Calculated properties

crystal & system & method & remark & result \\
\hline
non-crystalline ZrO$_{2}$ & one triplet O2 molecule & r2SCAN+rVV10 & not checked against measurements; a learned potential made the glass; the search can miss sites where the gas takes an electron or reacts; in some cells the gas is partly an ion, which semilocal DFT favours, or some of the gas's spin passes to the glass & incorporation energy at the lowest-energy site (relative to the isolated gas species, negative if bound, median of 5 supercells) 0.77 eV; E$_{sol}$ + ΔZPE (lowest-energy site, free-gas reference, negative if bound, median of 5 cells) 0.82 eV \\
CH$_{3}$C(O)CHC(CH$_{2}$)O adsorbate on Rh(100) & - & r2SCAN+rVV10//rev-vdW-DF2 & the same calculation in rev-vdW-DF2 missed its lab check & ΔE$_{f}$ (vs. CH$_{4}$(g), H$_{2}$O(g), H$_{2}$(g)) 4.05 eV \\
third intermediate in the aqueous cleavage of the Ge-O bond of Ge(OH)-OGeOH (a cluster model of GeO) by HF with H3O⁺ & 3 further explicit waters, etchant at 1 mol/L, its parts already together, associative path; at this point: adduct & ωB97M-V/SMD//B3LYP-D4 & - & WBI(Ge–O_leaving) 0.54; intrinsic atomic orbital partial charge on the central germanium atom 0.98 e; IAO charge on the leaving O -0.76 e; WBI(Ge–F, new bond) 0.59 \\
hydroxyl-terminated beta-Ga$_{2}$O$_{3}$ (010) surface carrying 5.8 OH/nm² at terminal sites and 5.8 OH/nm² at bridging sites & surface O atom (bonded to 2 Ga, and to Ti of the adsorbate; 1.6 Å below the adsorbate-free surface's top heavy atom) beside the adsorbed product of the step O-H* + Ti(NMe2)4 → O-Ti(NMe2)3* + HNMe2, adsorbed at an areal density of 0.73/nm² & PBEsol ΔSCF on r2SCAN+rVV10 geometries & its lab check passed, but had no case like this; the product may have lower forms & O 1s BE (vs. E$_{vac}$ of the adsorbate-free surface, one-point calibration to experiment) 535.08 eV; oxygen 1s core-electron binding energy shift (ΔCEBE) from the same level in the substrate -0.69 eV \\